Computed values

Crystal & Space group & Functional & Result \\
\hline
YCuOSe & P4/nmm & TASK & calculated difference between the minimum direct gap and the fundamental gap with the TASK functional 0.00 eV \\
ZrMn6Si6 & P6/mmm & Meep, on r2SCAN & polarization extinction ratio (PER) of the wire grid at 248 nm 39.0 dB; wire grid polarizer transmission (248 nm) 42 % \\